Computed values

| Formula | Symmetry | Case | Theory | Result |
|---|---|---|---|---|
| orthorhombic AgInGa2 intermetallic | Pmm2, orthorhombic | - | PBEsol | B0 64 GPa |
| L12 HfPt3 | Pm-3m | -2.25% biaxial strain in the (001) plane, other dimensions held | SevenNet-0 (machine-learned potential) | energy relative to the unstrained structure 27.61 meV per atom; average in-plane normal stress (+ tensile, − compressive) -12.82 GPa |